Calculations on an individual Ge atom on the (110) surface of Al with transition-state theory on RPBE with r²SCAN+rVV10's prefactor (remark: the same calculation in r2SCAN+rVV10 missed its lab check on barriers; the prefactor is assumed, and may be tenfold off) yield a rate per path of exchange with a surface atom (25 °C) of 0.085 s⁻¹, a rate per path of exchange with a surface atom (100 °C) of 43 s⁻¹, a rate per path of exchange with a surface atom (250 °C) of 51000 s⁻¹ and a rate per path of exchange with a surface atom (400 °C) of 2.6e+06 s⁻¹.